{"formula": "tetragonal MoTi9N10", "sg": "P4/m", "xc": "r2SCAN", "magnetic moment per atom [Bohr magnetons per atom]": 0.0}
{"formula": "monoclinic CuCo15B16", "sg": "Pm", "xc": "r2SCAN", "formation energy [eV/atom]": -0.2}
{"formula": "HgSn(BO3)2", "sg": "R-3", "xc": "r²SCAN+rVV10", "formation energy [eV/atom]": -2.0}
{"formula": "monoclinic ZrMgBr3", "sg": "C2/m", "xc": "r2SCAN", "calculated density [g/cc]": 4.07, "energy above the convex hull of competing phases [meV atom⁻¹]": 226, "cohesion energy [eV/atom]": 3.55}